{"compound": "barium strontium titanium oxide (Ba2SrTi3O9)", "space_group": "P-3m1", "method": "rigid-ion Morse (force field)", "lowest optical-branch frequency at the BZ center (negative for an imaginary mode) [1/cm]": 119.7}
{"compound": "manganese", "space_group": "Im-3m", "method": "r2SCAN", "remark": "not the ground state", "magnetization M [μ_B/atom]": 1.09}
{"compound": "Sn2CGe", "space_group": "Cm", "method": "PBE", "V/N [A^3/atom]": 22.5}
{"compound": "In3Al2P2As3", "space_group": "R3m", "method": "GFN1-xTB (tight binding)", "V/N [A^3/atom]": 24.5}